Compound, Method, Remark, Supersaturation in energy terms [eV]
"GaP, doped with 10^15.6 cm⁻³ Be, grown at 750 °C with anion share 0", HSE (33% exact exchange) defect and phase energies in mass action, -, -0.931
GaP doped to 10^17.35 cm⁻³ with magnesium and grown at 1000 °C with the anion chemical potential a fraction 0.75 of the way from the anion-poor to the anion-rich limit, HSE (33% exact exchange) defect and phase energies in mass action, -, -0.596
"CuAlS2:As ([As] = 10^18 cm⁻³, growth temperature 950 °C, anion share 1, Cu share 0.75)", VASP (PBEsol), -, -0.120
ZnSe doped to 10^18.3 cm⁻³ with lithium and grown at 850 °C with the anion chemical potential a fraction 1 of the way from the anion-poor to the anion-rich limit, HSE (33% exact exchange) defect and phase energies in mass action, -, -0.341
"ZnTe, doped with 10^19.4 cm⁻³ Li, grown at 800 °C with anion share 1", HSE (33% exact exchange) defect and phase energies in mass action, -, -0.109
"solid solution of 20 mol% GaSe in InSe, Cd-doped at a level of 10^16.9 cm⁻³, after growth at 650 °C with anion share 1", HSE06 defect and phase energies in mass action, -, 0.0307
GaSe doped to 10^17.23 cm⁻³ with cadmium and grown at 700 °C with the anion chemical potential a fraction 1 of the way from the anion-poor to the anion-rich limit, HSE06 defect and phase energies in mass-action equilibrium, -, 0.271
"ZnSe with 42% ZnS, doped with 10^19.4 cm⁻³ N, grown at 300 °C with anion share 0.31 and 10^0 bar of hydrogen", VASP (PBEsol with hybrid band edges), "hydrogen from H2 or its compound with the anion, whichever gives it the lower chemical potential", 0.311
"CuGaS2 grown at 950 °C with copper share 1 and anion share 1, incorporating 46% CuGaSe2 and 10^20.5 zinc dopant atoms per cm³", VASP (PBEsol), -, -0.272
"4H-SiC, doped with 10^17 cm⁻³ Ga, grown at 1425 °C with anion share 0.8", HSE06 defect energies in mass action, -, -0.551
"CuInSe2 grown at 600 °C with copper share 1 and anion share 1, incorporating 30% CuGaSe2 and 10^17 zinc dopant atoms per cm³", HSE (33% exact exchange) defect energies with mass action, -, -0.710
"GaAs, doped with 10^15.5 cm⁻³ Be and 10^18.2 cm⁻³ N, grown at 600 °C with anion share 0.5", HSE (33% exact exchange) defect and phase energies with PBEsol corrections in mass action, -, 1.47
"ZnTe with 30% MgTe, doped with 10^18.5 cm⁻³ Li, grown at 1000 °C with anion share 1 and 10^−1 bar of hydrogen, annealed at 500 °C", VASP (PBEsol with hybrid band edges), -, -0.547
"MgTe with 45% ZnTe, doped with 10^15.4 cm⁻³ Li, grown at 600 °C with anion share 1", HSE (33% exact exchange) defect and phase energies in mass action, -, -0.936